Calculated properties

titanium disilicide (TiSi2) (space group Cmcm), V_Ti–Ar complex, Ar neighbors: 10 Si + 2 Ti, incl. vacancy formation energy, μ(Ar) from Ar(g), μ(Ti) from elemental Ti by PBEsol on rescaled r2SCAN geometries (remark: not checked against measurements) -> dissolution energy neglecting zero-point vibrations 8.90 eV, ΔE_sol (with r2SCAN ZPE correction) 8.96 eV
the gas-phase oxygen transfer Ir(acac)(cod) + N2O → IrO(acac)(cod) + N2, acac: acetylacetonate, cod: 1,5-cyclooctadiene by r2SCAN-D4//ωB97X-D3(BJ) (remark: the same calculation in ωB97M-V missed its lab check on activation energies; spin-contaminated; strong spin-orbit coupling is left out; a far lower saddle may exist) -> activation enthalpy ΔH‡ at 298 K for the singlet pathway from isolated reactants 120.3 kJ mol⁻¹